DFT results

DFT-PBEsol predicts that the [010]-oriented step edge on the aluminum-terminated (100) face of RuAl (ruthenium monoaluminide) in Pm-3m, no. 221 (unreconstructed, one layer high, from the vicinal (301) surface with terraces 8.9 Å wide, second lowest-energy edge termination in PBEsol at midway chemical potentials, whose least coordinated atom is Al with 8 neighbours, with 0.5 fewer Al atoms per period than the crystal and its terraces would have, for the Al atom with 9 neighbours within 3.09 Å) has a displacement Δz from the ideal bulk site along the outward normal of the vicinal surface of -0.19 angstrom and an average bond length change relative to bulk of -2.4 %.

DFT-PBEsol predicts that the [1-10] step on the (110) surface of Mo (molybdenum) in Im-3m, no. 229 (Mo atom coordinated by 7 atoms within 3.25 Å, non-reconstructed (9 9 -2) vicinal with single-height steps separating terraces of width 14.1 Å) has a displacement Δz from the ideal bulk site along the outward normal of the vicinal surface of -0.21 angstrom, an average bond length change relative to bulk of -4.2 % and a centroid of the occupied d-projected DOS with respect to EF of -2.08 eV.

DFT-PBEsol predicts that the step along [010] on the (100) surface of TiN in Fm-3m (unreconstructed, one layer high, from the vicinal (601) surface with terraces 12.6 Å wide, mean over the Ti atoms with 5 neighbours within 2.53 Å) has a displacement Δz from the ideal bulk site along the outward normal of the vicinal surface of -0.14 angstrom, an average bond length change relative to bulk of -1.6 % and a centroid of the occupied d-projected DOS with respect to EF of -3.56 eV.

DFT (r2SCAN) gives a (0001)-oriented surface of Ti (titanium) in P6_3/mmc, no. 194 (18.6 Å thick slab, relaxed (1×1) surface cell, cleaved between planes 2.32 Å apart, topmost Ti atom) (remark: in r2SCAN the structure is unstable, or nearly so, even before it's strained; r2SCAN probably overstates the clean faces' magnetism) a vertical shift from the bulk lattice site (positive towards the vacuum) of -0.07 angstrom, an in-plane displacement from the bulk position of 0.00 angstrom, a Bader charge of -0.13 e, a minimum Ti-Ti distance of 2.772 angstrom and a site-resolved magnetic moment of 0.75 μB.